DFT results

monoclinic Mg₄FePt₅Pd₄ (Cc, No. 9), dopants on mutually distant sites / DFT (PBEsol) / density of states within about 0.4 eV of the Fermi level 0.591 states/eV per atom / spin polarisation near the Fermi level -23.88 % / net spin moment of the cell 7.265 μB / largest spin moment on one atom 3.110 μB / interaction energy of the pair (negative for attraction) 0.109 eV
monoclinic Mg₂PdAu₆ (C2/m, No. 12), Pb incorporated on the Mg sublattice (Pb_Mg), 1 out of 8 / r2SCAN+SOC / density of states within about 0.4 eV of the Fermi level 0.287 states/eV per atom